Calculated properties

- LaNbS4 (space group P-1, triclinic): r2SCAN+rVV10 density 4.60 g/cm³, energy above competing phases 58 meV/atom, states at Fermi level 0.27 per eV per atom
- NiBBi (space group P2_1/m, monoclinic): r2SCAN+rVV10 density 9.59 g/cm³, energy above competing phases 79 meV/atom, cohesive energy 4.68 eV/atom, states at Fermi level 0.38 per eV per atom
- Zn3NiFe8O16 (space group C2, monoclinic): r2SCAN+U density 5.27 g/cm³, energy above competing phases 30 meV/atom
- Zr3Re3Si2B (space group P-62m, hexagonal): r²SCAN density 10.90 g/cm³, energy above competing phases 73 meV/atom, cohesive energy 6.86 eV/atom, states at Fermi level 0.54 per eV per atom
- CoPd2ZrO6 (space group C2/m, monoclinic): r2SCAN+U density 6.66 g/cm³, energy above competing phases 71 meV/atom, states at Fermi level 0.11 per eV per atom
- ZnZrTe3 (space group P2_1/m, monoclinic): r2SCAN+rVV10 density 5.92 g/cm³, energy above competing phases 71 meV/atom, cohesive energy 3.81 eV/atom
- TlFeO2 (space group P2_1, monoclinic): r2SCAN+U density 6.69 g/cm³, energy above competing phases 52 meV/atom
- Ga5RuO4 (space group C2/m, monoclinic): r²SCAN density 7.14 g/cm³, energy above competing phases 89 meV/atom, cohesive energy 4.63 eV/atom, states at Fermi level 0.08 per eV per atom
- NbNi2As3 (space group P-3m1, trigonal): r2SCAN+rVV10 density 7.98 g/cm³, energy above competing phases -3 meV/atom, cohesive energy 4.79 eV/atom, states at Fermi level 0.37 per eV per atom
- Ag4CdFe2HfO8 (space group C2/m, monoclinic): r²SCAN density 7.30 g/cm³, energy above competing phases 57 meV/atom, cohesive energy 4.58 eV/atom
- HfAs2 (space group Pnma, orthorhombic): r2SCAN+rVV10 density 9.77 g/cm³, cohesive energy 5.15 eV/atom, states at Fermi level 0.093 per eV per atom
- CoAu2Mo2Te5 (space group P21/m): r2SCAN+rVV10 density 9.24 g/cm³, energy above competing phases 73 meV/atom, cohesive energy 3.85 eV/atom, states at Fermi level 0.13 per eV per atom